Simulation summary

Within HSE, substitutional phosphorus on the silicon site paired with substitutional beryllium on the silicon site in 4H-carborundum (global-minimum configuration found for each charge state) (remark: not checked against measurements) is found to have a lowest of the three principal elastic dipole components, charge -1, Fermi level pinned to the VBM (positive = lattice dilation) of -7.2 eV, a middle principal elastic dipole moment at charge -1, Fermi level at VBM (sign convention: positive expands the crystal) of -6.5 eV and a largest principal value of the elastic dipole tensor in charge state -1 with the Fermi level at the VBM (positive for lattice expansion) of -2.4 eV.

Substitutional lutetium on the hafnium site paired with substitutional indium on the hafnium site in m-hafnium(IV) oxide (total magnetization (μB): 0 for q = 0, 1 for q = -1) was studied in r²SCAN (remark: one charge is never the lowest (negative U); one vibration describes it poorly; such values missed their lab check), where its effective vibrational quantum ħΩ at charge 0 along the generalized coordinate Q between charge states 0 and -1 equals 67 meV, its S (q = -1, from the q = 0 geometry) equals 130 and its effective vibrational quantum ħΩ at charge -1 along the generalized coordinate Q between charge states 0 and -1 equals 28 meV.

Within rev-vdW-DF2, the band of the O-H stretch of OH bonded to Al (2 modes per cell) at the reacting site before the step Al-O-H* + Hf(NMe2)4 → Al-O-Hf(NMe2)3* + HNMe2 (earlier: AlMe3 monomer binds at O-H and loses Me as CH4, then H2O replaces the grafted group's Me with OH, releasing CH4 (twice)) on (101) surface of α-cristobalite SiO₂ with 4.9 Q³ silanols/nm² (1.6 nm² per periodic cell) (remark: not checked against measurements) is found to have an out-of-plane IR intensity per cell of 50 km/mol.

Within binary-encounter-Bethe (BEB) theory on G0W0 levels//ωB97X-D3(BJ), gaseous SF5Br (name: bromopentafluorosulfur) (remark: not checked against measurements) is found to have an electron-impact total ionization cross section (TICS) at 12 eV of 0.0281 Å², an electron-impact total ionization cross section (TICS) at 15 eV of 0.680 Å², an electron-impact total ionization cross section (TICS) at 20 eV of 2.36 Å², an electron-impact total ionization cross section (TICS) at 30 eV of 5.95 Å², an electron-impact total ionization cross section (TICS) at 50 eV of 9.78 Å² and an electron-impact total ionization cross section (TICS) at 70 eV of 11.3 Å².